## BaIr2Sn2, (010)-oriented slab, about 12 Å thick (on the ordered crystal's own axes), with Pb for the outermost Sn
HSE06 results
computed band gap: 0.00 eV

## Cs2NaVO4 (P2_1/m, No. 11), (010)-oriented surface, 15.3 Å film
r2SCAN results
surface energy γ: 0.38 J m⁻²

## Ti4C (R-3m, No. 166), (10-11)-oriented surface, 7.7 Å film
PBEsol results
density of states within about 0.2 eV of the Fermi energy: 1.057 states/eV per atom

## Al2B4AsP3Sb2 (Cm, No. 8)
r2SCAN results
remark: doubtful
average electron effective mass: 0.46 mₑ

## CaY2Al9 (R-3m), W substituting for Ca, 1 in 4
BLYP results
density of states within about 0.4 eV of the Fermi energy: 0.496 states/eV per atom

## Ti2PtSi2 (P4/mbm), (100) surface, 9.3 Å film
MGGAC results
density of states within about 0.2 eV of the Fermi energy: 0.709 states/eV per atom

## C54 TiSi2 (Fddd), Ag substituting for Si, 1 in 24
r2SCAN+SOC results
remark: doubtful: it includes the strain energy of another functional's geometry
energy of substitution: 2.35 eV

## Ti5Ni7 (P-3m1, No. 164), (10-10)-oriented surface, 8.2 Å film
HISS results
electron work function: 4.01 eV

## Au7AgSn2Sb2 (C2/m, No. 12)
r2SCAN results
density of states within about 0.4 eV of the Fermi energy: 0.355 states/eV per atom

## Sn2SiGeO8 (C2, No. 5)
PBEsol+D3(BJ) results
computed largest energy gap near the Fermi level: 2.705 eV
computed occupied-unoccupied gap: 2.705 eV

## PdAu5In2 (Pbam), neutral Pd vacancy, 32-atom cell, from the pure elements
PET-OMAD-S (machine-learned potential) results
formation enthalpy: 0.80 eV

## Hf5NbN6 (R32, No. 155), Nb_{Hf}^{×} (site 2 of 2), 48-atom cell, from the pure elements
PBEsol results
formation enthalpy: 1.28 eV

## CrMnSe4 (P2/m, No. 10), 2D sheet, 1 layer
optPBE-vdW results
electron work function: 5.66 eV

## ScAuGa (P63/mmc), (11-20) surface, 4.4 Å film
PBEsol results
surface energy γ: 1.49 J m⁻²

## InSn3 (P-6m2), (11-20) surface, 9.9 Å film
r2SCAN results
remark: doubtful: it includes the strain energy of another functional's geometry
surface energy γ: 0.33 J m⁻²

## Pb3Sn2STe4 (R3m, No. 160), (11-20)-oriented surface, 4.4 Å film
LDA results
remark: doubtful: it includes the strain energy of another functional's geometry
surface energy γ: 0.36 J m⁻²